First-principles data

OsO2 (P42/mnm) by r²SCAN+D3 → Os spin moment 0.00 μB
InCl3 (#12) by HSE06 hybrid DFT → theoretical bandgap 5.15 eV